DFT results

* ZrSiO (P4/nmm): PBE elastic modulus C33 403.4 GPa, elastic modulus C44 94.83 GPa, Poisson's ratio (Hill) 0.234, longitudinal sound velocity vl (polycrystalline) 7.584 km/s, polycrystalline transverse sound velocity 4.466 km/s, ΘD (elastic) 620.4 K
* elemental selenium (Se) (No. 152): LDA elastic modulus C33 116.7 GPa, elastic modulus C44 49.62 GPa, Poisson's ratio (Hill) 0.224 [observed: C33 74.1 GPa (hexagonal, single crystal, 300 K), C44 14.9 GPa (hexagonal, single crystal, 300 K), Poisson's ratio 0.27 (from measured elastic constants, ultrasonic)]